r2SCAN+rVV10 predicts that Ca single atom + V_Se(top) in free-standing 1T-HfSe2 monolayer (remark: this method missed its lab check; may not be converged) has an energy relative to the free atom (at the transition state for passing through) of 0.03 eV, an energy relative to bulk Ca (at the transition state for passing through) of 2.27 eV and an energy relative to an adatom on the pristine sheet (at the transition state for passing through) of 3.49 eV.
HSE06 on r2SCAN geometries predicts that a Ga atom (bonded to 4 O; 3.43 Å from the defect) at interstitial H (charge -1; as H on metal; nearest metals Ga at 1.5 Å, Zn at 2.3 Å, Ga at 3.1 Å, Ga at 3.2 Å and Ga at 3.2 Å) in amorphous indium gallium zinc oxide with an atomic ratio of In:Ga:Zn = 1:2:1 (remark: such values missed their lab check; a learned potential made the glass; usually not the lowest form at this charge) has a quadrupole coupling C_Q of ⁷¹Ga of 14.6 MHz.
PBEsol ΔSCF on r2SCAN+rVV10 geometries predicts that a surface Si atom (bonded to 3 Si, and to Cl of the adsorbate; 2.1 Å below the adsorbate-free surface's top heavy atom) beside reacted ClF3 (split into Cl (on Si) and 3 × F (on Si)) on Si(110), with one H on each top Si atom (coverage 0.80 per nm²) (remark: other products may be lower) has a core-level Si 2p3/2 binding energy (from the vacuum level of the adsorbate-free surface, calibrated to one measured line) of 104.77 eV and a core-level Si 2p3/2 binding-energy shift (relative to the substrate's own line) of 0.74 eV.
ωB97M-V/SMD//B3LYP-D4 gives hydrolysis of B-N in B(NH2)(OH)-NHB(NH2)2 (boron nitride cluster model) by H2O, H3PO4-assisted, in aqueous solution (associative pathway, 3 additional explicit waters, etchant concentration 1 mol/L) (remark: this method missed its lab check; probably overstates the barrier, as another protonated group would leave first) a gas-phase electronic part of the Gibbs energy barrier at 25 °C of 133.1 kJ/mol, a continuum solvation part of the Gibbs energy barrier at 25 °C of -94.0 kJ/mol, a zero-point part of the Gibbs energy barrier at 25 °C of -3.9 kJ/mol, a thermal enthalpy part of the Gibbs energy barrier at 25 °C of -2.1 kJ/mol and an entropic (-TΔS) part of the Gibbs energy barrier at 25 °C of 2.4 kJ/mol.